DFT-r2SCAN run on diffusion of the substitutional Co–V_Rh complex along the [1-10]-axis Σ3 (111) symmetric tilt grain boundary of RhAl (CsCl type) (remark: not checked against measurements) finished: energy change on moving the defect from bulk RhAl to the boundary (negative if energetically favourable) = -0.20 eV